DFT results

At the DFT (PBEsol) level, the band of the Si-O stretch of OH bonded to Si (mixed with the motion of the slab's own bonds; the lower in wavenumber of 2 such; one mode per cell) at the reacting site before the step O-HfCl3* + HCOOH → O-HfCl2(O2CH)* + HCl (earlier: HfCl4 binds at O-H and loses Cl as HCl) on SiO2(101) (α-cristobalite, 4.9 single silanols/nm²) (supercell cross-section 1.6 nm²) shows an average bond length for the stretching mode of 1.643 Å.

According to r2SCAN+rVV10, the band of the Si-N stretch of NH2 bonded to Si (mixed with the motion of the slab's own bonds; one mode per cell) at the reacting site before the step N-H* + B2H6 → N-B2H5* + H2 on (0001)-oriented β-Si3N4 with 6.0 NH2 and 6.0 NH surface species per nm² (supercell cross-section 1.5 nm²) has an average bond length for the stretching mode of 1.728 Å, an axial component of the bond's Cartesian interatomic force constant of 20.2 eV/Å² and a portion of the band attributable to the stated motion of 79 %.

At the r2SCAN+rVV10 level, the band of the O-H stretch of OH bonded to two Hf (3 modes per cell) at the reacting site before the step O-H* + MoO2Cl2 → O-MoO2Cl* + HCl on hydroxyl-covered monoclinic HfO2(001) with 7.6 bridged OH groups per nm² (supercell cross-section 1.1 nm²) shows an average bond length for the stretching mode of 0.961 Å and an axial component of the bond's Cartesian interatomic force constant of 49.6 eV/Å².

At the DFT (PBEsol) level, the band of the C-H stretch of CH2 bonded to three Mo (the lower in wavenumber of 2 such; one mode per cell) at the reacting site after the step Me* → CH2* + H* (earlier: Me is adsorbed alone) on clean Mo(110) (supercell cross-section 1.1 nm²) (remark: the product may have lower forms) shows an average bond length for the stretching mode of 1.171 Å.

According to r2SCAN+rVV10, the band of the antisymmetric Sn-H stretch of SnH3 bonded to Ge (one mode per cell) at the reacting site after the step SnH4(g) → SnH3* + H* (at neighbouring atoms of two dimers in one row (bare Ge and bare Ge)) on silicon (001) (clean, 2x1 reconstruction) (supercell cross-section 2.4 nm²) (remark: the product may have lower forms) has an average bond length for the stretching mode of 1.706 Å and an axial component of the bond's Cartesian interatomic force constant of 13.0 eV/Å².

At the r2SCAN+rVV10 level, the band of the O-H stretch of hydrogen-bonded OH bonded to two Zn (one mode per cell) at the reacting site before the step O-H* + O-SiH2(NHtBu)* → (O)2SiH2* + tBuNH2 (earlier: SiH2(NHtBu)2 binds at O-H and loses NHtBu as tBuNH2) on amorphous InGaZnO4 with 6.9 OH per nm² (1.2 nm² cell) (remark: one small patch, and a learned potential made the glass) shows an average bond length for the stretching mode of 0.970 Å, an axial component of the bond's Cartesian interatomic force constant of 46.3 eV/Å² and a hydrogen-to-oxygen distance in the hydrogen bond of 2.20 Å.